Computed values

compound & space group & case & functional & E_ads(F) from r2SCAN [eV] \\
\hline
cubic Os₂NbGa(110) slab & Fm3̄m, No. 225 & - & r²SCAN & -1.409 \\
DyNb2Ga4 & I4/mmm & (110) surface, slab: large & r²SCAN & -1.758 \\